Computed values

PBEsol predicts that CdBe3Te4 (Cm) has a mean distance from the Be site to its 4 nearest neighbours of 2.476 Å.